When NbW3S8 [P-6m2] ((0001) plane strained biaxially by +3%) is calculated with PBE+D3(BJ), the cell volume per atom is 18.6 Å3/atom.
When GeSSe [P-3m1] (+0.75% biaxial strain in the (0001) plane) is calculated with PBE+D3(BJ), the DOS within ~0.2 eV of E_F is 0.199 states/eV per atom, the E(ε) − E(0) is 0.949 meV/atom and the average in-plane stress (tensile positive) is 1.161 GPa.